DFT results

Within GGA-PBEsol, a substitutional molybdenum impurity (MoAl) in cubic Al [Fm-3m, No. 225] (remark: this method missed its lab check) is found to have a trace of the relaxation volume tensor of -5.1 Å³, a dE_f/dε for biaxial strain in the (111) plane, tension positive of 29 meV/% and a strain coefficient of the formation energy for uniaxial stress along [100], tension positive of 8 meV/%.